Within r2SCAN, self-trapped holes (a peroxide at charge +2) in amorphous In-Ga-Zn oxide (In:Ga:Zn = 3:2:1) (on atoms within a few Å of an O site at the top of the valence band, originally bonded to Ga at 1.96 Å, Zn at 1.97 Å, Zn at 2.04 Å, In at 2.32 Å, Fermi level at the conduction band minimum, against the perfect film) (remark: a learned potential made the glass; not checked against measurements, and a related check on crystals missed; a single hole may be bound too weakly; one site in one model) is found to have an energy required to form the defect in charge state +1 of 1.32 eV.

Within HSE06, Tc on Si's site in alpha-quartz SiO2 (P3221) (in its lowest form at each charge) (remark: not checked against measurements) is found to have a relaxation volume in charge state +1 with the Fermi level at the valence band maximum of 4.1 Å3 and a relaxation volume ΔV<sub>rel</sub> of the +1 charge state, Fermi energy at the conduction band edge of 21.0 Å3.